| Formula | Space group | System | Method | Remark | Result |
|---|---|---|---|---|---|
| CuInSb | I4mm | lattice parameters set to AgInSb values | HSE06 hybrid DFT | - | theoretical band gap 0.00 eV |
| Ag7Ga2 | P-3m1 | - | r²SCAN-L | - | cell volume per atom 17.5 A^3/atom |
| K2Li2HfS4 | C2/m | lattice parameters set to K2Li2HfSe4 values | MGGAC | doubtful | hole effective mass mh* harmonically averaged over directions 0.932 m₀ |
| Ga7AlTeSe7 | P3m1 | - | MACE-MPA-0+D3(BJ) (machine-learned potential) | - | Voigt–Reuss–Hill shear modulus 20.37 GPa; Young's modulus E in the Hill approximation 51.40 GPa; c11 81.15 GPa; c12 24.85 GPa; c13 17.16 GPa; c33 52.11 GPa |